Simulation summary

## hcp Au (P63/mmc)
DFT (r2SCAN) results
N(E) within ~0.2 eV of EF: 0.283 states/eV per atom
average electron speed at the Fermi level: 13.42 10⁵ m/s

## (001) UMn4P2 surface (P42/mnm), 7.1 Å film
DFT (LDA) results
remark: doubtful
N(E) within ~0.2 eV of EF: 1.595 states/eV per atom
near-EF spin polarization: 20.70 %
maximum local spin moment: 1.506 Bohr magnetons

## V3WCr (C2/m)
hybrid DFT (HSE06) results
N(E) within ~0.2 eV of EF: 0.827 states/eV per atom

## TiIrAl2 (I-4m2)
DFT (PBEsol) results
N(E) within ~0.2 eV of EF: 0.461 states/eV per atom
average electron speed at the Fermi level: 4.392 10⁵ m/s

## (11-20) HfZrSbAs surface (P-3m1), 9.7 Å film
DFT (r2SCAN) results
N(E) within ~0.2 eV of EF: 0.449 states/eV per atom

## (001) Ni8ZnSi2 surface (Immm), 15.8 Å film
DFT (LDA) results
N(E) within ~0.2 eV of EF: 0.937 states/eV per atom

## Ti3Pd2 (P4/mmm), (110) surface, 8.0 Å film
DFT (PBEsol) results
N(E) within ~0.2 eV of EF: 1.340 states/eV per atom
near-EF spin polarization: 0.30 %

## (100) Ti2NiAl surface (I4/mmm), 8.2 Å film
DFT (LDA) results
N(E) within ~0.2 eV of EF: 1.034 states/eV per atom

## (001) NbRhPt3 surface (Cmcm), 7.7 Å film
DFT (PBEsol) results
N(E) within ~0.2 eV of EF: 0.815 states/eV per atom

## ScMnGe (P-62m)
hybrid DFT (HSE06) results
N(E) within ~0.2 eV of EF: 0.436 states/eV per atom
near-EF spin polarization: -22.06 %
maximum local spin moment: 3.771 Bohr magnetons

## MgPd6Ga8, (10-11) film, about 12 Å thick (on the ordered crystal's own axes), with In for the outermost Ga
hybrid DFT (HSE06) results
N(E) within ~0.2 eV of EF: 0.240 states/eV per atom

## (110) V4MoIr5 surface (P4/mmm), 3.9 Å film
r2SCAN+SOC results
remark: doubtful
N(E) within ~0.2 eV of EF: 1.064 states/eV per atom